Calculated properties

substitutional Al on the Si site near the interface of Si3N4 on the polar faces of Al0.25Ga0.75N, interface 1, a-Si3N4 on the metal face of Al0.25Ga0.75N(0001), 2.6 Å into the Si3N4, site coordinated by 4 N / HISS (remark: one site in one model; shallow levels aren't counted; the defect moves or rebonds away from this site; a charge that is stable in HSE06 wasn't tried in r2SCAN) / equilibrium charge state with EF = E_VBM of Al0.25Ga0.75N: 2 e / stable charge state for the Fermi level at the Al0.25Ga0.75N conduction band minimum: -1 e
bare β-Si3N4(0001), O atom (in C4H10AlO; bonded to C and Al, and to Si of the surface) of the adsorbed product of the step AlMe2(OiPr) → AlMe(OiPr)* + Me*, coverage 0.67 per nm² / PBEsol ΔSCF on r2SCAN+rVV10 geometries (remark: its lab check passed, but had no case like this; the surface is metastable, as it has a lower form; the product may have lower forms) / O 1s core ionization energy (relative to the vacuum level of the surface with no adsorbate, calibrated using one experimental peak): 538.45 eV